Computed values

compound & space group & theory & remark & E$_{mix}$ (ref. HfPtNiZn and ZrPtNiZn, both F$\bar{4}$3m) [meV atom⁻¹] \\
\hline
Hf2ZrPt3Ni3Zn3 & Imm2 & PET-OMat-S (machine-learned potential) & doubtful: the cell and its end members may not have kept one structure & 0.148 \\